Computed values

| Formula | Functional | Energy of formation [eV/atom] |
|---|---|---|
| dolomite-type MgCdC2O6 | GGA-PBEsol | -1.79 |